Pt4CuZn3 (space group I4/mmm) | SevenNet-l3i5 (machine-learned potential) | volume: 14.5 Å³/atom